Calculated properties

1. Rh₄Cu₃NiAl₄ in Amm2: vdW-DF (remark: doubtful: it includes the strain energy of another functional's geometry) ΔH_mix relative to RhCuAl (Fmmm) and RhNiAl (Fmmm) 12.39 meV atom⁻¹